At the ωB97X-D3(BJ) level, gaseous InS⁻ (singlet, anion of: indium monosulfide) shows a Hirshfeld charge on In of -0.21 e and a Hirshfeld charge on S of -0.79 e.
According to ωB97M-V//r2SCAN+rVV10, the reaction [C4H12NSi]* + RuCpEt(CO)2 → [C4H12NSi]Ru(C5H5)Et(CO)* + CO (RuCpEt(CO)2 = dicarbonyl(cyclopentadienyl)(ethyl)ruthenium) at a full inhibitor layer of bis(dimethylamino)dimethylsilane (bound by SiMe2(NMe2)2 + H* → SiC4H12N* + C2H7N; 0.7 per nm²) on methylated a-SiO<sub>2</sub> (SiOCH model) with 2.8 Si-CH<sub>3</sub> and 1.4 OH per nm² (1.45 nm² cell) (remark: not checked against measurements; from a constrained structure, not a true saddle; one patch of a glass that a learned potential made; the slab may have a lower form) has an apparent activation energy relative to the separated reactants of 1.71 eV and a barrier height measured from the adsorbed state of 2.46 eV.
At the HSE06 on r2SCAN geometries (VASP) level, Hf_Ge at the (111) intrinsic stacking fault in Ge (Fd-3m, No. 227) (charge 0, relative to its site in the bulk) (remark: not checked against measurements) shows a segregation energy in a hexagonally stacked layer 0.4 Å from the fault centre of -0.193 eV and a segregation energy in a hexagonally stacked layer 2.9 Å from the fault centre of -0.139 eV.
According to RPBE//r2SCAN+rVV10, the etch step Cl2(g) → Cl (held as an anion, near the surface but with no covalent bond to it) + Cl (on the site's own Si and its neighbour Ge), with the surface's Si-Ge (the named bond) parted (the first reaction of Cl2 near the Si-Ge dimer bond of (*Ge)2(*GeCl)SiCl; Ge in place of three of the site's Si neighbours) on Si(100)-(2×1):Cl with one Cl on each dimer atom (1.18 nm² cell) (remark: not checked against measurements) has an energy of adsorption before the reaction step (negative if bound) of 0.12 eV and a reaction energy referenced to the separated reactants of 0.85 eV.
According to harmonic transition-state theory on RPBE//rev-vdW-DF2, the reaction Ni(dmap)2* → Ni(CH3N(CH3)CHCH(CH3)O)(dmap)* + H* on Ni/Si-terminated NiSi(111) precovered with 2.6 Si per nm² (1.54 nm² cell, dmap: 1-dimethylamino-2-propoxide) (remark: may be too fast, as any rise to the separated fragments isn't counted) has a log10 of the forward rate constant in s⁻¹ at 200 °C of -10.9, a log10 of the forward rate constant in s⁻¹ at 300 °C of -6.8, a log10 of the forward rate constant in s⁻¹ at 400 °C of -3.8 and a log10 of the reaction probability per gas-surface collision at 300 °C of -23.0.
According to scalar-relativistic r2SCAN, the Sn + Lu system (two neutral atoms in free space) (lowest electronic state found) has an energy of the HOMO with the atoms 0.4 Å apart of -4.48 eV, an energy of the HOMO with the atoms 0.45 Å apart of -4.29 eV, an energy of the HOMO with the atoms 0.5 Å apart of -3.66 eV, an energy of the HOMO with the atoms 0.6 Å apart of -3.62 eV, an energy of the HOMO with the atoms 0.7 Å apart of -3.79 eV and an energy of the HOMO with the atoms 0.8 Å apart of -4.12 eV.
At the harmonic transition-state theory on r2SCAN+rVV10//rev-vdW-DF2 level, CHCHCCH(a) → CHCHC(a) + CH(a) on the rhodium (111) surface (remark: the same calculation in rev-vdW-DF2 missed its lab check on barriers; the slab's lower magnetic state isn't used) shows a log10 of the forward rate constant in s⁻¹ at 200 °C of 0.3, a log10 of the forward rate constant in s⁻¹ at 300 °C of 2.5, a log10 of the forward rate constant in s⁻¹ at 400 °C of 4.1 and a log10 k<sub>b</sub> (s⁻¹ per site, unit coverages) at 300 °C of 0.0.
According to HSE06 on r2SCAN geometries, an In atom (bonded to 6 O; 2.53 Å from the defect) at interstitial H (charge -1; as a hydroxyl; nearest metals Ga at 2.3 Å, In at 2.5 Å, In at 2.7 Å, In at 2.9 Å and Zn at 3.2 Å) in amorphous In-Ga-Zn oxide (In:Ga:Zn = 2:2:1) (remark: such values missed their lab check, which had only other elements; a learned potential made the glass; metals trap two of the electrons, and in HSE06 such forms are almost never as stable as charge +1) has a ¹¹⁵In quadrupolar coupling constant C_Q of -268 MHz.
At the r2SCAN with half a core hole level, the O atom (of those within 4 Å) whose 1s level changes most at an O vacancy (charge +2) in a-InGaZnO<sub>4</sub> (low density, 5.53 g/cc) (remark: such values missed their lab check; a learned potential made the glass; some sites include a lasting rearrangement of the glass) shows an O K-edge absorption centroid (528–548 eV, 1 eV broadening, calibrated to the measured ZnO peak, maximum over 16 sites) of 539.39 eV, a 1σ(E<sub>centroid</sub>) for O K-edge XAS over 16 sites of 0.38 eV, an average defect-induced shift in the oxygen K-edge absorption onset over 16 sites, each referenced to the same atom without the defect of -0.09 eV, a change in onset energy of an atom's O K-edge absorption on introducing the defect, lowest of 16 sites of -0.96 eV, a ΔE<sub>onset</sub> (O K-edge XAS, same atom with defect minus without, max over 16 sites) of 0.80 eV and a standard deviation (1σ) of the O K-edge absorption onset shift over 16 sites of 0.55 eV.
According to ωB97M(2) with measured sublimation enthalpies and rev-vdW-DF2's formation energy of the solid, the reaction Ti(CH3)2Cp2(g) + 2 SiH2Cl2(g) → TiSi2(s) + 12/5 CpH(g) + 4/5 H2(g) + 4 HCl(g) (remark: the same calculation in ωB97M-V missed its lab check) has a ΔH<sub>rxn</sub>(298 K) of 3.89 eV.
According to transition-state theory on optB88-vdW//r2SCAN+rVV10, the reaction [C4H7O2]* + HfCp(NMe2)3 → NMe2* + [C4H7O2]Hf(C5H5)(NMe2)2 (HfCp(NMe2)3 = (cyclopentadienyl)tris(dimethylamido)hafnium) at a full inhibitor layer of butanoic acid (bound by nPrCOOH + NH2* → C4H7O2* + NH3; 4.3 per nm²) on amorphous Si3N4 with 4.3 NH2 and 4.3 NH per nm² (1.16 nm² cell, gas at 10 Pa) (remark: not checked against measurements; from a constrained structure, not a true saddle; its edge-sharing tetrahedra may be unusually reactive; one patch of a glass that a learned potential made; the final products' energy is unknown; the slab has a lower form; with estimated vibrations) has a log10(net TOF / s⁻¹) at 150 °C, without competing reactions of -73.3, a log10(net TOF / s⁻¹) at 250 °C, without competing reactions of -60.1 and a log10(net TOF / s⁻¹) at 350 °C, without competing reactions of -51.1.
According to r²SCAN, N on O's site near the interface of amorphous SiO<sub>2</sub> on amorphous InGaZnO<sub>4</sub> (model 2) (6.4 Å into the amorphous InGaZnO4 from interface 1) (remark: one site in one model; shallow levels aren't counted; includes a wider rearrangement of the stack) has a thermodynamically stable charge state with E<sub>F</sub> at the valence band maximum of amorphous InGaZnO<sub>4</sub> of 4 e and a defect charge state with the Fermi level at the conduction band edge of amorphous InGaZnO<sub>4</sub> of -1 e.